First-principles data

We ran DFT-r2SCAN on tetragonal PdCoFe4 (space group No. 123) and found that its computed band gap is 0.00 eV. When rhombohedral Zn2Sc3AlO8 (space group No. 166) is calculated with DFT-PBEsol, the electron effective mass is 0.38 electron masses. When monoclinic C4H8N2O3 (space group No. 4) (under 3 GPa pressure) is calculated with DFT (LDA), the computed smallest direct gap is 4.364 eV. When orthorhombic LiHg2InS4 (space group No. 31) is calculated with r2SCAN+SOC (remark: doubtful: it includes the strain energy of another functional's geometry), the formation energy is -0.70 eV per atom. We ran DFT-HSE06 on MnCo2Al (space group Fm-3m) (remark: doubtful) and found that its shear modulus (Hill average) is 72.46 GPa, its Young's modulus (Hill average) is 172.2 GPa, its elastic constant C11 is 146.3 GPa, its elastic constant C12 is 64.82 GPa, its elastic constant C44 is 106.5 GPa and its Poisson's ratio (Hill average) is 0.188. We ran DFT-PBEsol on La2NiHgO6 (space group R-3) and found that its electron effective mass is 2.29 electron masses. When trigonal MgLaNi2Ga2 (space group No. 164) (under biaxial strain of +0.8% in the (0001) plane) is calculated with DFT (LDA), the volume is 17.2 Å³ per atom. When FeCo3Al2 (space group P4/mmm) (-0.5% uniaxial strain along [001]) is calculated with MGGAC, the density of states within about 0.2 eV of the Fermi level is 0.237 states/eV per atom and the largest spin moment on one atom is 3.032 μB. When Ru2AgCu5 (space group P3m1) is calculated with PET-OMat-S (machine-learned potential), the formation energy is 0.23 eV per atom. When tetragonal HfNbN (space group No. 129) is calculated with vdW-DF-cx, the density of states within about 0.2 eV of the Fermi level is 0.506 states/eV per atom. We ran TM on Ti2ZnBr4 (space group C2/m) (remark: doubtful: it includes the strain energy of another functional's geometry) and found that its formation energy is -0.96 eV per atom. When orthorhombic MoRu3 (space group No. 25) (+1% strain applied along the [010] axis) is calculated with DFT (LDA), the computed band gap is 0.00 eV.